Simulation summary

hcp Tm (P63/mmc), -3% uniaxial strain along [11-20], other dimensions held / PBEsol (remark: doubtful) / strain-induced change in total energy 4.588 meV/atom
ordered Mg0.5Zn0.5O (P3m1) / MACE-MPA-0 (machine-learned potential) / formation enthalpy -2.2 eV per atom